Simulation summary

Nb2WMoSe8 (P1)
functional: rVV10
density of states within about 0.4 eV of the Fermi level: 0.563 states/eV per atom

V6CoRh (Pm-3)
functional: PBEsol
density of states within about 0.4 eV of the Fermi level: 0.995 states/eV per atom

Sc4IrCo2 (R-3m)
functional: rVV10
density of states within about 0.4 eV of the Fermi level: 0.628 states/eV per atom

Au5Cu6Zn (Immm)
functional: PBEsol
density of states within about 0.4 eV of the Fermi level: 0.297 states/eV per atom
shear modulus (Hill average): 37.17 GPa
Young's modulus (Hill average): 103.7 GPa
Poisson's ratio (Hill average): 0.396
longitudinal speed of sound in a polycrystal: 3.893 km/s
transverse speed of sound in a polycrystal: 1.619 km/s

L12 FePt3, Sc_Pt center, doped with 16.7% scandium
functional: v2-sregTM
remark: not the ground state
density of states within about 0.4 eV of the Fermi level: 0.733 states/eV per atom
spin polarisation near the Fermi level: -39.20 %
net spin moment of the cell: 6.995 μB
largest spin moment on one atom: 2.994 μB

Sc4IrZn3 (P4/mmm)
functional: HSE12
density of states within about 0.4 eV of the Fermi level: 0.422 states/eV per atom

IrPdNi2Si2 (P4mm)
functional: HISS
density of states within about 0.4 eV of the Fermi level: 0.245 states/eV per atom

hexagonal Pt2Si, Ni_Pt center (11-fold site), doped with 16.7% nickel
functional: PBEsol
density of states within about 0.4 eV of the Fermi level: 0.285 states/eV per atom

6H-BaFeO3 (P63/mmc), neutral O interstitial, 30-atom cell
functional: LDA
density of states within about 0.4 eV of the Fermi level: 0.289 states/eV per atom
spin polarisation near the Fermi level: -36.96 %
net spin moment of the cell: 19.62 μB
largest spin moment on one atom: 3.433 μB

La3Co2Sn7 (P2/m)
functional: r2SCAN+rVV10
density of states within about 0.4 eV of the Fermi level: 0.606 states/eV per atom

Pt2Se3Te (P2/m)
functional: BEEF-vdW
density of states within about 0.4 eV of the Fermi level: 0.316 states/eV per atom

Ca2InGaN2 (P4mm), Cd substituting for Ga, 1 in 4
functional: r2SCAN
remark: doubtful
density of states within about 0.4 eV of the Fermi level: 0.170 states/eV per atom

NbCoB2 (Pnma), Rh_Co center, 1 in every 8 substituted
functional: AM05
density of states within about 0.4 eV of the Fermi level: 0.541 states/eV per atom

Fe2CoGe (F-43m), Ni_Fe center (next to 4 Co and 4 Fe), 1 in every 16 substituted
functional: r2SCAN
density of states within about 0.4 eV of the Fermi level: 0.620 states/eV per atom
spin polarisation near the Fermi level: -34.09 %
net spin moment of the cell: 44.82 μB
largest spin moment on one atom: 2.856 μB

TiFe3C (Pm-3m)
functional: r2SCAN
density of states within about 0.4 eV of the Fermi level: 0.542 states/eV per atom

Ti2Pd2Ni2InAl (P-4m2), neutral Pd vacancy, 32-atom cell
functional: r2SCAN+rVV10
density of states within about 0.4 eV of the Fermi level: 0.732 states/eV per atom

TaMo3 (P-1)
functional: r2SCAN+SOC
density of states within about 0.4 eV of the Fermi level: 0.464 states/eV per atom

Mg4Y5Zn (P4/mmm), Ca_Y center (site 2 of 3), doped with 5% calcium
functional: r2SCAN+SOC
density of states within about 0.4 eV of the Fermi level: 0.921 states/eV per atom

YCu4P2 (P42/mnm)
functional: HISS
density of states within about 0.4 eV of the Fermi level: 0.179 states/eV per atom

MgRh2 (Fd-3m)
functional: LDA
density of states within about 0.4 eV of the Fermi level: 1.073 states/eV per atom

TiNi2Te3 (P2_1/m), neutral Ti_Ni center (8-fold site), 24-atom simulation cell
functional: r2SCAN
density of states within about 0.4 eV of the Fermi level: 0.578 states/eV per atom

Sc6BiSe3 (P21/m)
functional: r2SCAN+rVV10
density of states within about 0.4 eV of the Fermi level: 0.655 states/eV per atom

HfTi5C3N3 (P4mm), neutral V_Hf center, 48-atom simulation cell
functional: r2SCAN+SOC
density of states within about 0.4 eV of the Fermi level: 0.263 states/eV per atom

LaY4Se5 (R-3m), neutral Y vacancy (site 1 of 2), 30-atom cell
functional: LDA
density of states within about 0.4 eV of the Fermi level: 0.431 states/eV per atom

Zr2Mo3Si4 (P2_1/c), neutral V_Zr center, 36-atom simulation cell
functional: r2SCAN
density of states within about 0.4 eV of the Fermi level: 0.513 states/eV per atom

MgTi2C (P6_3/mmc), neutral V_Mg center, 32-atom simulation cell
functional: r2SCAN
density of states within about 0.4 eV of the Fermi level: 0.689 states/eV per atom

NbFe2Te3 (P2_1/m)
functional: rVV10
density of states within about 0.4 eV of the Fermi level: 0.550 states/eV per atom
spin polarisation near the Fermi level: -22.35 %
shear modulus (Hill average): 19.10 GPa
Young's modulus (Hill average): 48.70 GPa
largest spin moment on one atom: 2.423 μB
Poisson's ratio (Hill average): 0.275

LiPd2 (Fd-3m), Au substituting for Li, 1 in 8
functional: r2SCAN
density of states within about 0.4 eV of the Fermi level: 0.463 states/eV per atom

Cs2Ag2CrTe4 (C2/m)
functional: HSE06
density of states within about 0.4 eV of the Fermi level: 0.310 states/eV per atom
spin polarisation near the Fermi level: 16.62 %
largest spin moment on one atom: 3.539 μB

MnFe2Pd4Ni5 (P4mm), neutral Ni vacancy (next to 4 Fe and 8 Pd), 48-atom cell
functional: GAM
density of states within about 0.4 eV of the Fermi level: 0.762 states/eV per atom
spin polarisation near the Fermi level: -56.47 %
net spin moment of the cell: 57.58 μB
largest spin moment on one atom: 3.786 μB

Zr4Ru7Si6 (Im-3m)
functional: HSEsol
density of states within about 0.4 eV of the Fermi level: 0.323 states/eV per atom

TiVMo2N4 (P-6m2), S_N center (next to 3 Mo and 3 V), 1 in every 16 substituted
functional: rev-vdW-DF2
density of states within about 0.4 eV of the Fermi level: 0.419 states/eV per atom